{"formula": "magnesium aluminium oxide spinel", "sg": "Fd-3m, cubic", "case": "Ru dopant on a Mg site", "xc": "r2SCAN with HSE06 band edges", "remark": "such peaks were too low in GaN", "emission peak energy for radiative hole capture in charge state 0 [eV]": 2.61}
{"formula": "monoclinic hafnium(IV) oxide", "case": "F–Ba defect pair (F(O)–Ba(Hf)), O site with Hf coordination number 3 and average bond distance 2.08 Å, supercell moment 1 μB for charge +2, 0 μB for charge +1", "xc": "HSE06", "remark": "such energies were too low in their lab check", "vertical emission energy for radiative electron capture at charge state +2 [eV]": 3.67}
{"formula": "the reaction Ir(MeCp)(cod)* → Ir(cod)* + (MeCp)* on Ir(111) precovered with 3.7 NH per nm²", "case": "1.61 nm² cell, cod: 1,5-cyclooctadiene", "xc": "rev-vdW-DF2", "remark": "the layer has a lower arrangement that the search missed; the barrier may be too high, as the path starts above the reactants' lowest state; the search may have missed a lower arrangement of the layer; the saddle is mainly another motion than the bond's breaking", "iridium-carbon distance in the activated complex (bond being broken) [Å]": 2.13, "transition-state imaginary-mode wavenumber with immobile slab atoms, sign dropped [cm^-1]": 64, "net QTAIM charge on the adsorbate in the transition state [e]": 0.21, "ZPE correction to the forward barrier [eV]": -0.11}
{"formula": "bare Rh(111) substrate", "case": "ordered monolayer of the carboxylic acid C13H23F3O2 (R-COOH → RCOO* + ½ H2, R = 12,12,12-trifluorododecyl)", "xc": "r2SCAN+rVV10 on rev-vdW-DF2 geometries", "remark": "not checked against measurements; a small difference, which magnifies errors", "differential reaction energy per molecule from 3.22 to 4.02 molecules/nm² (negative = favorable) [eV]": -2.5, "differential reaction energy per molecule from 4.02 to 4.60 molecules/nm² (negative = favorable) [eV]": -1.4}
{"formula": "intact H2 molecule in the interstitial space of amorphous In–Ga–Zn oxide (In/Ga/Zn = 3/2/1)", "case": "mean over sites beside voids", "xc": "HSE06 + transition-state theory with r2SCAN prefactors", "remark": "a learned potential made the glass; not checked against measurements", "log10 of the lowest-barrier hop rate per second for H2 migration, charge 0, at 100 °C": -0.6, "log10 of the lowest-barrier hop rate per second for H2 migration, charge 0, at 250 °C": 3.2, "log10 of the lowest-barrier hop rate per second for H2 migration, charge 0, at 400 °C": 5.2}
{"formula": "interstitial hydrogen in amorphous indium gallium zinc oxide (In:Ga:Zn = 1:4:1)", "case": "avg. over sites", "xc": "HISS + transition-state theory with r2SCAN prefactors", "remark": "a learned potential made the glass; not checked against measurements; in r2SCAN it would probably ionise first at some sites; a larger cell would probably lower r2SCAN's barrier at some sites", "log10(k/s⁻¹) for the lowest-barrier M–H → hydroxyl conversion at 100 °C, q = -1": -5.4, "log10(k/s⁻¹) for the lowest-barrier M–H → hydroxyl conversion at 250 °C, q = -1": 0.0}
{"formula": "gas-phase dissociative ionization e⁻ + WCl5(SMe) → WCl5 + SMe⁺ (rearranged) + 2 e⁻", "xc": "ωB97M-V//ωB97X-D3(BJ)", "remark": "not checked against measurements; far from the other functionals", "0 K thermochemical threshold energy [eV]": 8.99}
{"formula": "non-crystalline La2Si2O7", "case": "reaction Si-O + HBr → Si-Br + H-O of one molecule with one Si-O bond, attack on Si bonded to 4 O, cleaving one typical 1.66 Å bond to O that bridges 2 Si at 118°", "xc": "r2SCAN+rVV10", "remark": "this method missed its lab check on reaction energies; a learned potential made the glass; other bonds change too; the search is unsure in glasses with a metal", "free energy change of the reaction at 25 °C with every gaseous species at 1 bar [eV]": 1.56, "free energy change of the reaction at 400 °C with every gaseous species at 1 bar [eV]": 2.17, "free energy change of the reaction at 900 °C with every gaseous species at 1 bar [eV]": 2.96}